{"formula": "bare silicon (100) with p(2×2) dimer buckling", "case": "one impact of a neutral 15 eV Ar atom, perpendicular incidence, nominal impact point 0.1 Å from the topmost Si, incidence axis 0.10 Å from Si in the top layer and 1.82 Å from Si 1.4 Å below that layer, T_s = 0 K", "xc": "RPBE on r²SCAN geometries", "remark": "not checked against measurements; not converged with the k-mesh; one trajectory, not a mean", "residual energy change ΔE (relaxed slab and departed species at rest minus unperturbed slab and free projectile) [eV]": 1.45}